Simulation summary

- CdHg4Se4Te in Imm2, Zn substituting for Hg (site 4 of 4), 1 in 12: DFT (PBE) a-axis length 4.454 Å, length of lattice vector b 4.459 Å, lattice constant c 31.36 Å, average distance from the impurity site to the 4 nearest atoms 2.517 Å, ΔV<sub>atom</sub>/V<sub>atom</sub> -1.731 %
- FeBC(10-10) slab in P6<sub>3</sub>mc, 4.7 Å film: DFT (PBE) magnetic moment per atom 0.86 μB/atom
- TiSn<sub>2</sub>S<sub>4</sub>Se<sub>2</sub> in Cm, nanosheet, 2 layers: DFT-LDA cleavage energy 0.23 J/m²
- Li3Cd in Pm-3m: DFT (PBE) computed energy gap 0.00 eV
- YAlF<sub>6</sub> in P4/mmm: DFT (PBEsol) (remark: doubtful: the cell and its end members may not have kept one structure) mixing energy relative to YF<sub>3</sub> and AlF<sub>3</sub> in the Pm-3m structure 66.56 meV per atom
- SnPbS2 in P4/mmm: SevenNet-l3i5 (machine-learned potential) average volume per atom 26.0 Å³/atom
- Mo2STe3 in P3m1, Sb substituting for Te (site 3 of 3), 16.7% Sb: PW91 (remark: doubtful) total magnetic moment per cell 0.001 μ_B, highest spin magnetic moment among all atomic sites 0.001 μ_B
- TiMo<sub>7</sub>N<sub>8</sub> in P3m1, neutral vacant N site (site 3 of 4), 32-atom cell: DFT (PBEsol) mean density of states in a window of roughly ±0.4 eV centred on E<sub>F</sub> 0.429 states/eV per atom
- Mo(001) slab, 15.8 Å film: DFT (PBEsol) (remark: doubtful: it includes the strain energy of another functional's geometry) surface energy γ 3.59 J/m²; vs experiment: Mo (Im-3m): mean surface energy 1.96 J/m² (solid at melting point)
- 3C-SiC, B substituting for C, 1 in 27: WC (remark: doubtful: the moment doesn't fit the electron count, so bands are partly filled on this k-mesh) total magnetic moment per cell 0.778 μ_B, highest spin magnetic moment among all atomic sites 0.111 μ_B
- Pt<sub>2</sub>InAs(100) slab in Pmn2<sub>1</sub>, 5.5 Å film: r2SCAN+rVV10 (remark: doubtful: it includes the strain energy of another functional's geometry) surface energy γ 1.40 J/m²
- Pb<sub>2</sub>TeS(11-20) slab in R-3m, 10.9 Å film: DFT-LDA electron affinity (EA) 4.56 eV